Calculated properties

Formula & Space group & System & Method & Remark & Surface energy γ [J/m^2] & experiment \\
\hline
C₅HfSi₄ (100) & I4̄, #82 & 10.6 Å thick layer & LDA & doubtful: it includes the strain energy of another functional's geometry & 3.83 & - \\
GdScSi₂ (110) & Amm2, #38 & 8.4 Å thick layer & r²SCAN & doubtful: it includes the strain energy of another functional's geometry & 1.17 & - \\
Nb & Im-3m & (001) surface, 11.6 Å film & GGA-PBE & - & 2.37 & Nb (Im-3m): mean surface energy 2.1 J/m² (high temperature, printed temperature unit doubtful) \\
ZrHfO4 & I-4m2 & (100) surface, 8.1 Å film & SCAN & doubtful: it includes the strain energy of another functional's geometry & 1.11 & - \\
LaY (112̄0) & P6̄m2, #187 & 5.3 Å thick layer & vdW-DF-C09 & doubtful: it includes the strain energy of another functional's geometry & 1.24 & - \\
Ni₂Sc₂Sn (100) & P4/mbm, #127 & 10.7 Å thick layer & r²SCAN & doubtful: it includes the strain energy of another functional's geometry & 1.51 & - \\
D022 VNi3 & I4/mmm & (100) surface, 5.2 Å film & PET-OMat-S (machine-learned potential) & - & 2.73 & - \\
AlAsW (110) & I4mm, #107 & 11.6 Å thick layer & GGA-PBE & doubtful: it includes the strain energy of another functional's geometry & 1.77 & - \\
As₃P (101̄1) & R3̄m, #166 & 16.2 Å thick layer & SCAN & doubtful: it includes the strain energy of another functional's geometry & 0.30 & - \\
γ-CuTi (001) & - & 11.8 Å thick layer & SevenNet-0 (machine-learned potential) & - & 2.15 & - \\
WMoGeSi3 & Amm2 & (010) surface, 4.6 Å film & PET-MAD-S 1.6 (machine-learned potential) & - & 2.04 & - \\
NaCl-type barium telluride (110) & - & 9.8 Å thick layer & GGA-PBEsol & - & 0.55 & - \\
AgCuS₂ (010) & P2₁/c, #14 & 4.7 Å thick layer & GGA-PBE & - & 0.36 & - \\
zinc-blende gallium antimonide (110) & F4̄3m, #216 & 8.6 Å thick layer & GGA-PBEsol & - & 0.56 & - \\
LiVF4 & I41/a & (110) surface, 5.1 Å film & SevenNet-0 (machine-learned potential) & - & 0.28 & - \\
PtNiAl2 & Pmn21 & (100) surface, 8.3 Å film & PET-OMat-S (machine-learned potential) & - & 1.57 & - \\
AlB2-type CaGa2 & P6/mmm & (11-20) surface, 6.5 Å film & GGA-PBEsol & doubtful: it includes the strain energy of another functional's geometry & 1.12 & - \\
thortveitite-type magnesium pyroarsenate (110) & C2/m, #12 & 5.2 Å thick layer & GGA-PBE & doubtful: the cells may differ in a second way, such as a distortion that only some of them made, so their differences needn't come from the stated change & 0.51 & - \\
Fe₃Pd (010) & Cmmm, #65 & 4.2 Å thick layer & MEAM (force field) & - & 1.74 & - \\
TiGeSi & C2/c & (001) surface, 6.5 Å film & PET-MAD-S 1.6 (machine-learned potential) & - & 1.70 & - \\
rock-salt sodium hydride (110) & - & 10.2 Å thick layer & PET-MAD-S 1.6 (machine-learned potential) & - & 0.56 & - \\
rutile germanium dioxide (101) & P4₂/mnm, #136 & 9.7 Å thick layer & GGA-PBEsol & - & 1.61 & - \\
BrCdS₂Sb (010) & C2/m, #12 & 3.9 Å thick layer & WC & doubtful: it includes the strain energy of another functional's geometry & 0.25 & - \\
CNNbTi (010) & C2/m, #12 & 4.6 Å thick layer & PET-MAD-S 1.6 (machine-learned potential) & - & 3.39 & - \\
As₄Na₄SbV (010) & I222, #23 & 10.5 Å thick layer & GGA-PBE & - & 0.49 & - \\
CuO & P63mc & (10-10) surface, 5.3 Å film & MACE-MPA-0 (machine-learned potential) & - & 0.41 & - \\
N₃Nb₂Ta (010) & Cm, #8 & 5.9 Å thick layer & GGA-PBE & doubtful: it includes the strain energy of another functional's geometry & 2.98 & - \\
FeNi₃ (100) & Pmmn, #59 & 8.0 Å thick layer & PW91 & doubtful: it includes the strain energy of another functional's geometry & 2.21 & - \\
AuCu₂ (112̄0) & P3̄m1, #164 & 5.4 Å thick layer & LDA & - & 1.63 & - \\
Ge₄NbTi (010) & Amm2, #38 & 7.4 Å thick layer & MACE-MPA-0 (machine-learned potential) & - & 1.64 & - \\
Nb₅Te₄ (001) & I4/m, #87 & 5.4 Å thick layer & PET-OMat-S (machine-learned potential) & - & 0.96 & - \\
Sb₂SrZn₂ (101̄1) & P3̄m1, #164 & 6.9 Å thick layer & r2SCAN+D4 & doubtful: it includes the strain energy of another functional's geometry & 0.70 & - \\